Formula; Space group; Theory; Remark; Result
RbLiCdO2; C2/m; vdW-DF-C09; doubtful; harmonic average of the effective mass of holes over crystal directions 2.179 m0
Rb2AgInBr4; P2/m, #10; DFT-PBEsol; -; "harmonic average of the effective mass of holes over crystal directions 1.323 m0; shear modulus (VRH average) 6.28 GPa; Hill-averaged Young's modulus 16.81 GPa; Poisson's ratio (Voigt–Reuss–Hill average) 0.338; vL (polycrystal) 2.421 km/s"
Ca3SnS4; P4/mmm, #123; TASK; -; harmonic average of the effective mass of holes over crystal directions 0.121 m0
Cs2B2ZrO6; R-3m; TASK; doubtful; harmonic average of the effective mass of holes over crystal directions 1.862 m0
CsBrF2; R-3m, #166; DFT-PBEsol; doubtful; harmonic average of the effective mass of holes over crystal directions 3.289 m0
In2BP3; I-4m2, #119; DFT (r2SCAN); -; harmonic average of the effective mass of holes over crystal directions 0.194 m0
BaScAgS2Te; Cmcm, #63; DFT (r2SCAN); doubtful; harmonic average of the effective mass of holes over crystal directions 0.535 m0
Sr2PdSe; R-3m, #166; mTASK; doubtful; harmonic average of the effective mass of holes over crystal directions 0.429 m0
Mg3Se2Te; Imm2, #44; MS2; -; harmonic average of the effective mass of holes over crystal directions 0.765 m0
AlB2N2P; I-4m2; mBJ; -; harmonic average of the effective mass of holes over crystal directions 0.488 m0
CuAgGe2N2O2; Pm, #6; DFT-PBEsol; -; "harmonic average of the effective mass of holes over crystal directions 1.032 m0; shear modulus (VRH average) 42.89 GPa; Hill-averaged Young's modulus 107.4 GPa; highest Γ-point phonon frequency of the simulation cell 865.2 cm^-1; CuGeNO–AgGeNO mixing energy (Pmc21 endmembers as reference) -8.144 meV per atom; Poisson's ratio (Voigt–Reuss–Hill average) 0.253"
YAgO2; P2/m, #10; DFT (r2SCAN); -; harmonic average of the effective mass of holes over crystal directions 1.588 m0